Simulation summary

Q: What does PBE0-D3(BJ) on r²SCAN+rVV10 geometries give for one HCl molecule in amorphous Si4O5N2 (at one cell's bottleneck, in a ring of 8 Si, 4 N and 4 O atoms, centred 1.86 Å from the nearest atom of the undisturbed glass, closest contact H to O 2.03 Å) (remark: not checked against measurements; a learned potential made the glass; for the intact gas, which may also react with the glass)?
A: The gas permeation barrier, taken as the maximum insertion energy along the easiest path through the glass with respect to the free gas is 2.74 eV and the E_TS − E_min for diffusion (TS: highest point of the easiest path through the glass, min: lowest-energy site) is 3.01 eV.

Q: What does PBE0-D3(BJ) on r²SCAN+rVV10 geometries give for one triplet O2 molecule in hydrogen-free a-SiOC containing 9 at.% carbon (Si₄₂C₁₀O₆₄ cell) (at the bottleneck of one cell, ring of 12 Si, 1 C and 11 O atoms, centered 2.94 Å from the nearest atom of the unperturbed glass, shortest contact O–O 2.63 Å) (remark: not checked against measurements; the glass is a bond-switching model; the search can miss sites where the gas takes an electron or reacts; the barrier is only a lower bound for its path)?
A: The gas permeation barrier, taken as the maximum insertion energy along the easiest path through the glass with respect to the free gas is 0.14 eV and the E_TS − E_min for diffusion (TS: highest point of the easiest path through the glass, min: lowest-energy site) is 0.35 eV.

Q: What does r²SCAN on r²SCAN+rVV10 geometries give for one Ne atom in amorphous phase of ZrO₂ (at one cell's limiting aperture, a ring window of 4 Zr and 4 O atoms, centered 1.56 Å from the closest atom of the undeformed glass, nearest contact Ne–O 2.07 Å) (remark: not checked against measurements; a learned potential made the glass)?
A: The gas permeation barrier, taken as the maximum insertion energy along the easiest path through the glass with respect to the free gas is 2.71 eV and the E_TS − E_min for diffusion (TS: highest point of the easiest path through the glass, min: lowest-energy site) is 2.33 eV.

Q: What does PBE0-D3(BJ) on r²SCAN+rVV10 geometries give for one H2O molecule in amorphous phase of Ga₂O₃ (at the bottleneck of one simulation cell, centered 1.86 Å from the nearest atom of the unperturbed glass, shortest guest–host contact H···O 1.37 Å) (remark: not checked against measurements; a learned potential made the glass; for the intact gas, which may also react with the glass; the gas reacts beyond the saddle; one of the path's saddles is unconfirmed, so the barrier may be too low)?
A: The gas permeation barrier, taken as the maximum insertion energy along the easiest path through the glass with respect to the free gas is 2.23 eV.

Task: estimate the PBE0-D3(BJ) on r²SCAN+rVV10 geometries result for one HF molecule in phosphosilicate glass (PSG) with P:Si = 1:8 (Si₃₂P₄O₇₄ model) (bottleneck geometry for a single cell: centre to nearest atom of the empty glass 2.3 Å, ring composition 7 Si, 2 P and 9 O, shortest guest–glass separation H···O 1.70 Å) (remark: not checked against measurements; the glass is a bond-switching model).
Answer: gas permeation barrier, taken as the maximum insertion energy along the easiest path through the glass with respect to the free gas 0.01 eV and E_TS − E_min for diffusion (TS: highest point of the easiest path through the glass, min: lowest-energy site) 0.62 eV

Q: What does r²SCAN+rVV10 give for one Kr atom in amorphous SiOCN with 11 at.% H (Si₄₀O₄₀N₁₈C₁₀H₁₄ model) (site: bottleneck of one cell, ring atoms: 8 Si, 1 C, 2 N, 5 O, center to nearest atom of undisturbed glass: 2.12 Å, closest contact: Kr–H 2.40 Å) (remark: not checked against measurements; the glass is a bond-switching model)?
A: The gas permeation barrier, taken as the maximum insertion energy along the easiest path through the glass with respect to the free gas is 0.83 eV, the E_TS − E_min for diffusion (TS: highest point of the easiest path through the glass, min: lowest-energy site) is 1.11 eV and the ZPE correction to the permeation barrier is 0.02 eV.

Q: What does rev-vdW-DF2 on r²SCAN+rVV10 geometries give for one triplet O2 molecule in borophosphosilicate glass with a 3:2:14 molar ratio of boron to phosphorus to silicon (model composition Si₂₈B₆P₄O₇₅) (at one cell's bottleneck, in a ring of 7 Si, 1 B, 3 P and 11 O atoms, centred 2.42 Å from the nearest atom of the undisturbed glass, closest contact O to O 2.57 Å) (remark: not checked against measurements; the glass is a bond-switching model; the search can miss sites where the gas takes an electron or reacts)?
A: The gas permeation barrier, taken as the maximum insertion energy along the easiest path through the glass with respect to the free gas is 0.42 eV and the E_TS − E_min for diffusion (TS: highest point of the easiest path through the glass, min: lowest-energy site) is 0.65 eV.

Task: estimate the r²SCAN+rVV10 result for one He atom in amorphous Al2O3 (remark: not checked against measurements; a learned potential made the glass).
Answer: median permeation activation energy E_P (5 cells, maximum along the most favorable pathway through the glass, measured from the free gas) 1.54 eV, E_top − E_gas for permeation, ZPE included (highest point of the easiest path through the glass above the free-gas level, 5-cell median) 1.64 eV, median diffusion activation energy E_D (5 cells, maximum along the most favourable pathway through the glass, measured from the most stable site) 1.40 eV and ZPE-corrected diffusion barrier (highest point on the lowest-barrier path through the glass, relative to the most stable site, median of 5 cells) 1.44 eV